First-principles data

Within DFT (PBEsol), PdNiSi₂ [Pmn2₁, No. 31] (uniaxially strained by -1% along [001]) is found to have a lattice constant a of 3.420 Å, a lattice constant b of 5.359 Å, a lattice constant c of 5.766 Å, a density of 6.954 g/cm³, a mean distance to the nearest neighbour of 2.329 Å and a shortest distance from Pd to its first shell of neighbours of 2.329 Å.